low-density a-InGaZnO<sub>4</sub> (ρ = 4.75 g/cm³), Zn atom (bonded to 4 O; 3.88 Å from the defect) at interstitial H (charge +1; as a hydroxyl; nearest metals Ga at 2.2 Å, Zn at 2.3 Å, Zn at 2.4 Å, In at 3.1 Å and Ga at 3.1 Å) by r²SCAN (remark: such values missed their lab check; a learned potential made the glass; includes a lasting rearrangement of the glass) -> C_Q(⁶⁷Zn) 27.7 MHz, EFG asymmetry parameter η 0.51